DFT results

Within r2SCAN+rVV10 with HSE06 band edges, the cubic CaF2 (111)/hexagonal MoS2 (0001) interface is found to have a valence band offset ΔEv (positive if lower in MoS2) of -4.16 eV and a conduction band offset ΔEc (positive if lower in MoS2) of 3.88 eV. the a-Si0.8B0.2O1.9/GaN insulator-semiconductor interface was studied in r2SCAN with hybrid band edges (remark: a learned potential made the glass; this method failed a lab check: barrier for electrons), where its conduction band offset ΔEc (positive if lower in GaN) equals 4.207 eV. Within r2SCAN+rVV10, rhombohedral CuAlO2 (01-12) on a cubic Ag3PO4 (110) substrate is found to have a work of interfacial separation of 1.20 J/m2, a shortest distance across the interface of 1.89 Å and an interfacial dipole of 0.04 eV. Al3Sc (111) in contact with Ti-terminated PbTiO3 (100) was studied in r2SCAN+rVV10 (remark: this method failed its lab check), where its work of separation (WoS) equals 1.34 J/m2, its work of adhesion (capped at twice the metal surface energy) equals 1.34 J/m2 and its contact angle θ equals 96 degrees.